1. K6HCl3 (space group R3m): r2SCAN+rVV10 volume 36.5 Å3/atom
2. vacancy-ordered double perovskite HfCs2Cl6: r2SCAN+rVV10 formation energy per atom -2.41 eV atom⁻¹
3. Na2Ta4O11 (space group R-3c): DFT-r2SCAN crystal density 7.69 g cm⁻³, atomization energy per atom 6.83 eV atom⁻¹; vs expt.: density = 7.706 g/cm³ (natrotantite, calculated from X-ray cell)
4. WTe2 (space group P63/mmc): HSE06+D3 calculated lowest direct bandgap 1.35 eV, crystal density 10.57 g cm⁻³, E_hull (compound itself excluded from the hull) -120 meV per atom; vs expt.: WTe2 (Pmn21): density = 9.4 g/cm³
5. MoHg2Te2O8 (space group P-1): DFT-r2SCAN magnetization M 0.00 μB per atom
6. KI3Cl2 (space group P21/m): r2SCAN+rVV10 magnetization M 0.00 μB per atom
7. AcTe2 (space group P4/nmm): DFT (LDA) formation energy per atom -1.44 eV atom⁻¹
8. BaBi4Sb3 (space group Pm-3m): DFT-r2SCAN energy width of the hyperbolic regime 0.00 eV, minimum plasma energy over polarizations 4.74 eV, reflectance difference between polarizations at 633 nm 0 points
9. Cd2RhBaF (space group I4/mmm), wavelength: 633, thickness: 10: DFT-r2SCAN C* 11, solar absorptance αs (flat surface) 50 %, visible light transmission (VLT) at 10 nm film thickness 42 %, energy width of the hyperbolic regime 0.49 eV, reflectance difference between polarizations at 633 nm 29 points
10. AlCd2AgTe4 (space group I-42m): r2SCAN+rVV10, averaged at 300 K average effective mass of holes 0.70 m_e
11. ZnLi3 (space group R-3m): DFT-r2SCAN width of the transparency window above the lowest plasmon 0.03 eV, energy width of the hyperbolic regime 0.03 eV, C* 18, L* colour parameter 93, redness (a*) -8, b* color value (+ yellow, − blue) 16
12. Ag2BaSe2 (space group I4/mmm): r2SCAN+rVV10, averaged at 300 K average effective mass of holes 0.92 m_e